DFT results

When Cmce CoGe2(110) on F-43m BeTe(110) is calculated with r2SCAN+rVV10, the minimum interfacial distance is 2.27 Å and the potential step due to the interface dipole is -0.0339 eV.